Computed values

Task: estimate the r2SCAN+rVV10 result for MgSn3Se4S2Cl2 [P-3m1] (temperature: 300).
Answer: phonon thermal conductivity along the c axis at room temperature from r2SCAN Boltzmann transport calculations 0.64 W/(m K)

Task: estimate the DFT (r2SCAN) result for orthorhombic BaPd4Sb3 [Cmcm].
Answer: magnetic moment 0.00 μB/atom

Task: estimate the DFT (r2SCAN) result for tetragonal FeGa2Al [P-42_1m].
Answer: rigidity modulus 78 GPa and modulus of elasticity 193 GPa

Q: What does DFT (r2SCAN) give for rhombohedral WFe7Al12Si10 [R3]?
A: The maximum magnetic moment on an individual atom is 1.26 μB, the J_s is 0.17 T, the absolute DOS spin polarization at E_F is 100 % and the min(E_non-FM) − E_FM is 8 meV per magnetic atom.

Q: What does r2SCAN+rVV10 give for Na2HgCl4 [Cmmm]?
A: The maximum zone-center phonon frequency without the nonanalytic correction is 218 cm^-1, the dominant Raman peak position (120–400 cm⁻¹ window) is 211 cm^-1, the Raman efficiency of the most intense line between 120 and 400 cm⁻¹ is 315.6 10⁻⁹ per cm and steradian, the peak area of the strongest Raman mode in the 120–400 cm⁻¹ region normalized to the area of the entire spectrum is 71 % and the combined scattering efficiency of all Raman peaks from 120 to 400 cm⁻¹ (longitudinal optical phonons omitted) is 400.7 10⁻⁹ per cm and steradian.

Q: What does DFT (r2SCAN) give for monoclinic GeSeS [P2_1/c]?
A: The magnetic moment is 0.00 μB/atom.

Q: What does DFT (r2SCAN) give for Li2Zr2Rh2TlSb [P-4m2]?
A: The magnetic moment is 0.00 μB/atom.

Q: What does r2SCAN+rVV10 give for tetragonal Cd2ZnBe7Te10 [P-4m2]?
A: The rigidity modulus is 30 GPa and the modulus of elasticity is 77 GPa.

Q: What does r2SCAN+rVV10 give for tetragonal InSn3As [P-42m]?
A: The magnetic moment is 0.00 μB/atom.

Task: estimate the DFT (r2SCAN) result for InGa2AlBi2Sb2 [Fmm2].
Answer: mean atomic volume 32.0 Å³/atom

Task: estimate the r2SCAN, for the best-conducting or the mean polarisation result for hexagonal Na3PtIn [P-6m2].
Answer: E_pl of the lowest plasmon mode (best-conducting or average polarization) 6.71 eV

Q: What does r2SCAN+U give for orthorhombic Sr4CrV3O12 [Cmmm]?
A: The rigidity modulus is 115 GPa and the modulus of elasticity is 286 GPa.

Q: What does DFT (r2SCAN) give for Suzuki-type Li6MgBr8 [Fm-3m]?
A: The calculated E_g is 5.57 eV.

Task: estimate the DFT (r2SCAN) result for orthorhombic HfTaPt4(100) [Amm2].
Answer: surface energy γ 1.78 J m⁻²

Q: What does r2SCANh give for monoclinic Mg2Ga2(CN2)5 [C2/m]?
A: The calculated E_g (direct) is 3.28 eV, the calculated band gap with SOC is 2.89 eV, the calculated density is 3.07 g cm⁻³ and the energy above the convex hull of competing phases is 143 meV atom⁻¹.

Task: estimate the r2SCAN+DMFT at 600 K with a fixed double counting result for monoclinic Fe2BeAs2 [P2_1/m] (double counting: fixed, bands: r2scan, kelvin: 600).
Answer: resistivity change with the assumed scattering rate scaled by 0.1 1 %, paramagnetic-state power factor at 600 K from dynamical mean-field theory 0.2 μW/(cm K²) and electronic contribution to the thermal conductivity of the paramagnetic phase at 600 K (DMFT) 4.6 W/(m K)

Task: estimate the DFT (r2SCAN) result for Rb5AlO4 [Pbca].
Answer: rigidity modulus 14 GPa and modulus of elasticity 35 GPa

Task: estimate the r2SCAN+rVV10 result for InBi9Sb2 [P-3m1].
Answer: mean atomic volume 32.4 Å³/atom

Q: What does a learned potential, quasi-harmonic to first order, on a structure that the potential relaxed and DFT didn't give for orthorhombic Ta3Ir2Si3 [Cmcm]?
A: The orientationally averaged coefficient of linear thermal expansion α at room temperature from a machine-learned interatomic potential is 6.7 ×10⁻⁶ K⁻¹, the MLIP-predicted mean CLTE, 300 K to 1000 K is 7.2 ×10⁻⁶ K⁻¹, the average Grüneisen parameter at room temperature from a machine-learning potential is 2.01, the α_V K_T (300 K, ML potential) is 4.93 MPa/K, the a-axis CTE at room temperature (MLIP) is 9.7 ×10⁻⁶ K⁻¹ and the linear thermal expansion coefficient along the b axis at room temperature from a machine-learned potential is 3.0 ×10⁻⁶ K⁻¹.

Task: estimate the r2SCAN+rVV10 result for tetragonal Ag2ZnSiTe4 [I-4].
Answer: rigidity modulus 17 GPa and modulus of elasticity 45 GPa

Task: estimate the DFT (r2SCAN) result for tetragonal Li5Ag2As [P4/mmm].
Answer: formation energy -0.39 eV atom⁻¹

Task: estimate the DFT (r2SCAN) result for tetragonal Sn3Ge [P-4m2].
Answer: calculated density 5.55 g cm⁻³, energy above the convex hull of competing phases 40 meV atom⁻¹, cohesive energy E_c 3.38 eV atom⁻¹ and DOS at the Fermi level 0.04 per eV per atom

Q: What does LAK give for trigonal InAlP2 [P3m1]?
A: The calculated density is 3.58 g cm⁻³ and the energy above the convex hull of competing phases is 49 meV atom⁻¹.

Q: What does DFT (r2SCAN) give for monoclinic MnAl6C5(10-1) [P2/c]?
A: The surface energy γ is 1.78 J m⁻².